First-principles data

Compound & Symmetry & Case & Method & Remark & Result \\
\hline
Si & Fd-3m & ordered alloy with Ge on 1 of 32 Si sites, neutral Si31Ge cell of symmetry I-43m, in tension along [111], other stresses relaxed & r²SCAN & - & distance between the Si-Si neighbours that the load stretches most (at 0% tensile strain) 2.359 Å; distance between the Si-Si neighbours that the load stretches most (at 1% tensile strain) 2.374 Å; distance between the Si-Si neighbours that the load stretches most (at 2.5% tensile strain) 2.397 Å; distance between the Si-Si neighbours that the load stretches most (at 5% tensile strain) 2.441 Å; distance between the Si-Si neighbours that the load stretches most (at 7.5% tensile strain) 2.491 Å; distance between the Si-Si neighbours that the load stretches most (at 10% tensile strain) 2.546 Å \\
wurtzite Al0.67Sc0.33N co-doped with Zn (2.08% of cation sites) and Ti (2.08% of cation sites) & - & stress-free, one quasi-random Al30Sc16TiZnN48 cell & r2SCAN+rVV10 & - & volume per cation site 23.12 Å³; c/a ratio 1.525; mean internal parameter u 0.3963 \\
scission of SiHN(CH3)2* into SiN(CH3)2* and H* on the (011) face of IrSi terminated by Si (axes b < a < c) & - & - & optB88-vdW//rev-vdW-DF2 & not checked against measurements & reaction energy (each species adsorbed separately) 0.48 eV \\
Ta at the Σ9 symmetric tilt boundary with GB plane (114) and tilt axis [1-10] in bcc Mo & - & substituting on the most open Mo site, one solute atom per 0.84 nm² & r²SCAN & this method missed its lab check & segregation energy from a substitutional site in bulk Mo (negative if bound) -0.40 eV \\
gaseous SnCl2(PMe3)⁺ & - & doublet, cation of: dichloro(trimethylphosphine)tin & ωB97X-D3(BJ) & - & Hirshfeld charge on the Sn atom 0.51 e; Hirshfeld charge on each Cl atom -0.12 e; Hirshfeld charge on the trimethylphosphine ligand 0.73 e; Hirshfeld spin population on the Sn atom 0.59; Hirshfeld spin population on each Cl atom 0.12; Hirshfeld spin population on the trimethylphosphine ligand 0.17 \\
chlorine substituting for oxygen in amorphous indium zinc oxide with In:Zn = 2:1 & - & at an O site originally bonded to In at 2.07 Å, In at 2.15 Å, In at 2.23 Å, In at 2.52 Å & HISS & a learned potential made the glass; not checked against measurements; one site in one model; the ion has left its site, so it's more like an interstitial near a neutral vacancy; includes a lasting rearrangement of the glass & transition level below conduction band (+1/-1) -0.69 eV \\
pristine W(110) & - & tetrakis(ethylmethylamido)hafnium adsorbed, 1.13 nm² cell & r2SCAN+rVV10 & crowded by its periodic images & change in the cell's dipole moment on adsorption (positive if its positive end points outward) 1.22 e Å; change in work function on adsorption -1.94 eV; zero-point correction to the adsorption energy 0.01 eV; harmonic entropy of adsorption (250 °C, 1 bar) -308 J/(mol K) \\
amorphous InGaZnO4 & - & In atom (bonded to 6 O; 2.90 Å from the defect) at interstitial H (charge -1; as a hydroxyl; nearest metals Zn at 2.4 Å, Ga at 2.7 Å, In at 2.8 Å, In at 2.9 Å and Zn at 3.3 Å) & r²SCAN & such values missed their lab check, which had only other elements; a learned potential made the glass; metals trap two of the electrons, and in HSE06 such forms are almost never as stable as charge +1; includes a lasting rearrangement of the glass & quadrupole coupling C_Q of ¹¹⁵In 219 MHz; field-gradient asymmetry η 0.67 \\
Co(CO)(NO)(OH2) → Co(CO)(OH2) + NO (gas phase) & - & - & CCSD(T)//ωB97X-D3(BJ) & not checked against measurements; some of this molecule's thresholds have a large triples correction; spin-contaminated & bond dissociation energy at 0 K 1.69 eV \\
a single Al adatom on Cu(100) & - & - & transition-state theory on r2SCAN+rVV10 & this method missed its lab check on barriers & rate per path of hopping in the easiest direction (25 °C) 2100 s⁻¹; rate per path of hopping in the easiest direction (100 °C) 170000 s⁻¹; rate per path of hopping in the easiest direction (250 °C) 2.5e+07 s⁻¹; rate per path of hopping in the easiest direction (400 °C) 4.1e+08 s⁻¹ \\
clean m-HfO2(-111) & - & ligand transfer O* + SOCl2 → O-SOCl* + Cl*, which hands Cl to a top Hf atom (originally bonded to 6 O), 1.31 nm² cell & r2SCAN+rVV10 & - & zero-point correction to the adsorption energy before reaction 0.03 eV \\
SiO2 on Si(001) (model 2) & - & O atom (bonded to 2 Si at 1.61 to 1.66 Å with an angle of 148°; 3.4 Å from the defect's centre; 1.3 Å into the amorphous SiO2 from the interface) at a Si dangling bond (backed by three Si, a model of the Pb1 centre) (charge -1; 0.9 Å into the Si from the interface) in a stack & HSE06 ΔSCF & atoms' shifts narrowly missed their lab check; one small model of the interface & core-level O 1s binding-energy shift (relative to the same atom without the defect) -0.75 eV \\
Cl/Ge(111) & - & reaction SiH2Cl2(g) + Cl* → H* + SiHCl3(g) (exchange with a surface group; the two bonds swap partners) at a surface Ge atom, 1.25 nm² cell & transition-state theory on r2SCAN+rVV10 & not checked against measurements & log10 of the rate of crossing the barrier in s⁻¹ (from the gas at 1 Torr, per free site, 300 °C) -13.6; log10 of the rate of crossing the barrier in s⁻¹ (from the gas at 1 Torr, per free site, 400 °C) -11.4; log10 of the rate of crossing the barrier in s⁻¹ (from the gas at 1 Torr, per free site, 500 °C) -9.8; log10 of the rate constant of crossing the barrier in s⁻¹ (from the adsorbed state, 300 °C) -4.7; log10 of the rate constant of crossing the barrier in s⁻¹ (from the adsorbed state, 400 °C) -2.3; log10 of the rate constant of crossing the barrier in s⁻¹ (from the adsorbed state, 500 °C) -0.6 \\
a-SiO2 (4.1 OH/nm²) & - & (cyclopentadienyl)tris(dimethylamido)hafnium adsorbed on a full inhibitor layer of benzotriazole (bound by benzotriazole + OH* → C6H4N3* + H2O; 2.1 per nm²), less one molecule per cell,, 1.45 nm² cell, gas at 10 Pa & transition-state theory on r2SCAN+rVV10 & not checked against measurements; one patch of a glass that a learned potential made; the reference layer relaxed to a lower form; the slab has a lower form; with estimated vibrations & log10 of the equilibrium fractional coverage by the intact molecule, ignoring reactions (250 °C) -6.9 \\
anti-NiAs-type NbN & - & - & RPBE + Boltzmann transport with electron-phonon scattering & the same calculation in r2SCAN missed its lab check & phonon-limited resistivity at 295 K (along a) 19.4 μΩ cm; phonon-limited resistivity at 295 K (along c) 15.4 μΩ cm; phonon-limited resistivity at 295 K (from the conductivity's mean over directions) 17.9 μΩ cm; electron mean free path at 295 K, as ρλ over the phonon-limited resistivity 12.7 nm \\
Al(CH2CHCH2)I2* → Al(CH2CHCH2)I* + I* on Al/Rh-terminated RhAl(110) & - & - & harmonic transition-state theory on optB88-vdW//rev-vdW-DF2 & the same calculation in rev-vdW-DF2 missed its lab check on barriers & log10 of the forward rate constant in s⁻¹ (200 °C) 12.3; log10 of the forward rate constant in s⁻¹ (300 °C) 12.3; log10 of the forward rate constant in s⁻¹ (400 °C) 12.3; log10 of the backward rate constant in s⁻¹ (300 °C, per site at unit coverages) 12.6; log10 of the reaction probability per collision from the gas (300 °C) 0.0 \\
Ru(0001) surface with a 1/4 ML p(2×2) oxygen adlayer in hcp hollow sites & - & Al atom (bonded to 2 C, and to O and Ru of the surface) of intact adsorbed AlHMe2, coverage 0.99 per nm² & r2SCAN ΔSCF on r2SCAN+rVV10 geometries & not checked against measurements; partly dissociated, with a bond stretched by over 18%; at best metastable, as a reacted form is lower & core-level Al 2p3/2 binding-energy shift (relative to Al bonded to H and 2 C in gaseous AlHMe2, after adding the adsorbate-free surface's work function) -1.98 eV; initial-state part of the Al 2p3/2 shift (relative to Al bonded to H and 2 C in gaseous AlHMe2, after adding the adsorbate-free surface's work function) 0.57 eV; final-state (screening) part of the Al 2p3/2 shift (relative to Al bonded to H and 2 C in gaseous AlHMe2, after adding the adsorbate-free surface's work function) -2.55 eV \\
TiSi2 (Strukturbericht C54), (011) twin boundary, Sb on Si site & - & substituting for Si 1.1 Å from the boundary plane, one solute atom per 1.13 nm², with a the shortest axis and c the longest & r²SCAN & not checked against measurements & segregation energy from a substitutional site in bulk TiSi2 (negative if bound) 0.34 eV \\
reaction Ta(HBr)N* → TaN* + HBr* on N-terminated ε-TaN(10-11) & - & - & optB88-vdW//rev-vdW-DF2 & the same calculation in rev-vdW-DF2 missed its lab check; further bonds break past the saddle & activation barrier from the adsorbed reactant 0.89 eV \\
CH3CH(CH2)CH3 overlayer on NiAl(110) with both Al and Ni exposed & - & 0.94 nm² cell & rev-vdW-DF2 & not checked against measurements; the surface itself rearranges; at best metastable in rev-vdW-DF2; a forced packing, past saturation & mean formation energy per adsorbate (7.5 per nm², against CH4(g) and H2(g)) 4.58 eV \\
substitutional vanadium at the Hf site in free-standing monolayer 1T-HfSe2 & - & - & HSE06 & the spin is unsure; a carrier spreads over the cell; such sites, shapes and spins missed their lab check & net spin moment (charge 0) 3 μB \\
wurtzite AlN & P63mc & Ir on Al's site, in its lowest form at each charge & HSE06 & not checked against measurements & relaxation volume (charge +2, Fermi level at the valence band top) 4.3 Å³; relaxation volume (charge +2, Fermi level at the conduction band bottom) 18.3 Å³; slope of the formation energy with tensile biaxial strain in the (001) plane (charge +2, Fermi level at the valence band top) 44 meV/%; slope of the formation energy with tensile strain under uniaxial stress along [100] (charge +2, Fermi level at the valence band top) 16 meV/% \\
gaseous VO(OiPr)3⁻ & - & doublet, anion of: triisopropoxooxovanadium & ωB97X-D3(BJ) & - & Hirshfeld charge on the V atom 0.48 e; Hirshfeld charge on the lone O on the central V -0.45 e; least positive Hirshfeld charge on one isopropoxo ligand -0.36 e; most positive Hirshfeld charge on one isopropoxo ligand -0.33 e; Hirshfeld spin population on the V atom 0.95; Hirshfeld spin population on the lone O on the central V -0.05 \\
formation of rearranged NiPr2⁺ from Zn(NiPr2) by electron impact in the gas phase (other products: Zn + 2e⁻) & - & - & ωB97M-V//ωB97X-D3(BJ) & not checked against measurements & thermochemical threshold energy at 0 K 5.54 eV \\
aqueous ligand substitution [AlF5(H2O)]²⁻ + F⁻ → [AlF6]³⁻ + H2O & - & - & ωB97M-V/SMD//B3LYP-D4 with no outer waters & this method missed its lab check; the method's mean absolute error on like measurements is 8.1 log units & log10 of the binding constant at 25 °C 5.4; standard Gibbs energy of reaction at 25 °C -30.9 kJ/mol \\
4H-SiC & - & substitutional cobalt on the silicon site, in its lowest form at each charge & HSEsol & not checked against measurements & relaxation volume (charge -2, Fermi level at the valence band top) 4.9 Å³; relaxation volume (charge -2, Fermi level at the conduction band bottom) 4.2 Å³; slope of the formation energy with tensile biaxial strain in the (001) plane (charge -2, Fermi level at the valence band top) -61 meV/%; slope of the formation energy with tensile strain under uniaxial stress along [100] (charge -2, Fermi level at the valence band top) -24 meV/% \\
amorphous 1:3:6 indium-gallium-zinc oxide & - & 7 In atoms, defect-free, quenched sample 4 & r²SCAN & such values missed their lab check, which had only other elements; a learned potential made the glass & mean size of the quadrupole coupling C_Q of ¹¹⁵In (over all) 263 MHz; mean size of the quadrupole coupling C_Q of ¹¹⁵In (over the 3 bonded to 5 O) 254 MHz; mean size of the quadrupole coupling C_Q of ¹¹⁵In (over the 4 bonded to 6 O) 270 MHz \\
3R-MoS2 & R3m & Si on S's site, on the 3a site with 3 Mo neighbours at a mean 2.40 Å & r2SCAN+rVV10 with HSE06 band edges & a lower state may be missing & transition level above valence band (-1/-2) 1.11 eV; transition level below conduction band (-1/-2) 0.32 eV \\
bare Au(111) & - & ordered monolayer of the thiol C4H10S (R-SH → RS* + ½ H2, R = butyl), 5.49 molecules per nm², 2 per cell & r2SCAN+rVV10 on rev-vdW-DF2 geometries & this kind of calculation missed its lab check; without the metal adatoms that real thiolates bind; such changes were mostly too negative; without the herringbone reconstruction & change in work function on coating -1.00 eV \\
non-crystalline Si3N4 with 4.3 surface NH2 and 4.3 surface NH per square nanometer & - & reaction N-H* + Ru(EtCp)2 → N-Ru(EtCp)* + EtCpH (Ru(EtCp)2 = bis(ethylcyclopentadienyl)ruthenium) at a full inhibitor layer of dichlorodimethylsilane (bound by SiMe2Cl2 + H* → SiC2H6Cl* + HCl; 2.6 per nm²), 1.16 nm² cell, gas at 10 Pa & transition-state theory on rev-vdW-DF2//r2SCAN+rVV10 & not checked against measurements; a higher saddle may lie on the way; an unconfirmed saddle; its edge-sharing tetrahedra may be unusually reactive; one patch of a glass that a learned potential made; the slab has a lower form; with estimated vibrations & Arrhenius activation energy of the reaction from the adsorbed state (250 °C) 4.02 eV; log10 of the rate constant of the reaction from the adsorbed state in s⁻¹ (250 °C) -25.8; log10 of the reverse rate constant in s⁻¹ (250 °C) 11.6; log10 of the reaction probability per collision (250 °C) -37.9 \\
CoSi2 & Fm-3m & fluorite-type structure, under a constant hydrostatic pressure of 4 GPa, in tension along [111], other stresses relaxed, stress and strain counted from the hydrostatic state & PBEsol & - & true tensile stress (at 12.5% tensile strain) 18.0 GPa; true tensile stress (at 15% tensile strain) 22.7 GPa; true tensile stress (at 17.5% tensile strain) 26.7 GPa; true tensile stress (at 20% tensile strain) 30.2 GPa; true tensile stress (at 22.5% tensile strain) 32.9 GPa \\
TiO2/HfO2 superlattice (rutile phase, (101) stacking) & - & 1 and 1 cation planes in turn, stress-free, space group Pc & HSE06 on r2SCAN+rVV10 geometries & not checked against measurements & calculated band gap 4.1 eV \\